Computed values

1. YbPtH<sub>4</sub> (Cmcm, #63): r²SCAN volume 9.6 Å^3/atom